We ran HISS+SOC on the (10-10) facet of Ga2Co2Ge (No. 164) (film 6.8 angstroms in thickness) and found that its theoretical energy band gap is 0.00 eV. When the (001) facet of RuSeTe (No. 198) (film 6.2 angstroms in thickness) is calculated with HSE06, the theoretical energy band gap is 1.58 eV. We ran HSE06 on the (010) surface of TlGeI3 (Pnma) (6.5 Å film) and found that its theoretical energy band gap is 2.80 eV. We ran HSE06 on the (0001) facet of Zn2Pt3Ti2 (No. 166) (film 6.6 angstroms in thickness) and found that its theoretical energy band gap is 0.00 eV.